First-principles data

According to PBEsol, Li2TaNbO6 [R-3] has an elastic constant C13 of 104.9 GPa, an elastic constant C33 of 285.3 GPa, an elastic constant C44 of 111.3 GPa, a Poisson's ratio (Hill average) of 0.227, a longitudinal speed of sound in a polycrystal of 6.833 km/s and a transverse speed of sound in a polycrystal of 4.062 km/s.
According to PBE, Ag2TaNbO6 [R3] has an elastic constant C13 of 100.6 GPa, an elastic constant C33 of 209.5 GPa, an elastic constant C44 of 26.47 GPa, a Poisson's ratio (Hill average) of 0.381, a longitudinal speed of sound in a polycrystal of 4.882 km/s and a transverse speed of sound in a polycrystal of 2.139 km/s.
According to GFN1-xTB (tight binding), WMoS2Se2 [P-6m2] has an elastic constant C13 of 11.92 GPa, an elastic constant C33 of 78.15 GPa, an elastic constant C44 of 9.30 GPa and a Poisson's ratio (Hill average) of 0.266.
According to PBE, infinite-layer CaCuO2 has an elastic constant C13 of 27.63 GPa, an elastic constant C33 of 178.5 GPa, an elastic constant C44 of 32.46 GPa, a Poisson's ratio (Hill average) of 0.279, a longitudinal speed of sound in a polycrystal of 6.602 km/s and a transverse speed of sound in a polycrystal of 3.653 km/s.
At the PBE level, Nb2SiN [P4/mmm] shows an elastic constant C13 of 88.07 GPa, an elastic constant C33 of 384.0 GPa, an elastic constant C44 of 65.00 GPa, a Poisson's ratio (Hill average) of 0.289, a longitudinal speed of sound in a polycrystal of 6.872 km/s and a transverse speed of sound in a polycrystal of 3.741 km/s.
According to PBE+D3(BJ), MoSeTe [P63mc] has an elastic constant C13 of 15.65 GPa, an elastic constant C33 of 71.95 GPa, an elastic constant C44 of 26.88 GPa and a Poisson's ratio (Hill average) of 0.193.
According to PBE, YAlN2 [R-3m] has an elastic constant C13 of 86.54 GPa, an elastic constant C33 of 403.9 GPa and an elastic constant C44 of 97.81 GPa.
At the r2SCAN level, HfTaSi2 [P4/mmm] shows an elastic constant C13 of 46.89 GPa, an elastic constant C33 of 347.9 GPa, an elastic constant C44 of 36.78 GPa, a Poisson's ratio (Hill average) of 0.301, a longitudinal speed of sound in a polycrystal of 4.920 km/s and a transverse speed of sound in a polycrystal of 2.623 km/s.
At the PBE+D3(BJ) level, Li2Be2CSe [P4mm] shows an elastic constant C13 of 27.35 GPa, an elastic constant C33 of 165.0 GPa, an elastic constant C44 of 38.83 GPa and a Poisson's ratio (Hill average) of 0.233.
At the r2SCAN+rVV10 level, Al3PAs2 [P3m1] shows an elastic constant C13 of 41.38 GPa, an elastic constant C33 of 163.4 GPa, an elastic constant C44 of 41.10 GPa, a Poisson's ratio (Hill average) of 0.261, a Vickers hardness (empirical estimate) of 7.052 GPa and a longitudinal speed of sound in a polycrystal of 6.610 km/s.
According to PBEsol, CdCuO2 [P4/mmm] has an elastic constant C13 of 135.3 GPa, an elastic constant C33 of 219.7 GPa, an elastic constant C44 of 40.06 GPa, a Poisson's ratio (Hill average) of 0.387, a longitudinal speed of sound in a polycrystal of 5.309 km/s and a transverse speed of sound in a polycrystal of 2.279 km/s.
According to WC, ordered AlAs0.5Sb0.5 [P-4m2] has an elastic constant C13 of 47.01 GPa, an elastic constant C33 of 92.45 GPa, an elastic constant C44 of 42.56 GPa, a Poisson's ratio (Hill average) of 0.273, a Vickers hardness (empirical estimate) of 5.051 GPa and a longitudinal speed of sound in a polycrystal of 5.159 km/s.